{"formula": "amorphous InGaZnO4 of low density (5.53 g/cm³)", "case": "O atom (bonded to 1 In, 1 Ga and 1 Zn; 2.51 Å from the defect) at an O vacancy holding one H (charge -1; as H on metal; the missing O was bonded to 1 Ga and 2 Zn; nearest metals Zn at 1.8 Å, Zn at 2.5 Å, Ga at 2.7 Å, Zn at 3.4 Å and Ga at 3.8 Å)", "xc": "r²SCAN", "remark": "not checked against measurements; a learned potential made the glass; metals trap two of the electrons, and in HSE06 such forms are almost never as stable as charge +1; without the cell's charged background, about 0.2 eV higher per unit of positive charge; with the core hole its sign may differ", "initial-state O 1s core-level shift (CLS) from the mean O binding energy in the defect-free film [eV]": 0.13, "initial-state O 1s core-level binding energy shift relative to the same atom in the defect-free structure [eV]": 0.25}